Simulation summary

SrAgIn2Sn in I4mm, neutral Ag interstitial, 25-atom cell by MS-PBEl => DOS within ~0.4 eV of E$_{F}$ 0.272 states/eV per atom
CsCu$_{4}$S$_{3}$ in P4/mmm, No. 123, manganese dopant on a copper site, site fraction 1/16 by DFT (r2SCAN) => DOS within ~0.4 eV of E$_{F}$ 0.453 states/eV per atom, spin polarization ratio near the Fermi energy 13.86 %, net spin magnetisation per cell 4.101 μ_B, maximum site-projected spin moment 4.032 μ_B
TaW4Ge2Si8 in I4/mmm, Ga substituting for Ge, 12.5% Ga by DFT-PBEsol => DOS within ~0.4 eV of E$_{F}$ 0.187 states/eV per atom
hcp Ru in P6$_{3}$/mmc, No. 194, substitutional lutetium atom, site fraction 1/36 by AM05 => DOS within ~0.4 eV of E$_{F}$ 0.847 states/eV per atom